Computed values

1. a-InGaZnO4, In atom (bonded to 5 O; 3.17 Å from the defect) at interstitial H (charge -1; as H on metal; nearest metals Zn at 1.7 Å, Zn at 1.8 Å, In at 2.2 Å, Zn at 2.5 Å and In at 3.2 Å): r²SCAN (remark: not checked against measurements; a learned potential made the glass; usually not the lowest form at this charge; without the cell's charged background, about 0.2 eV higher per unit of positive charge; with the core hole its sign may differ) initial-state chemical shift of the In 1s binding energy from its mean in the defect-free film 0.32 eV, initial-state In 1s core-level shift (CLS) from the same atom's binding energy in the pristine structure 0.05 eV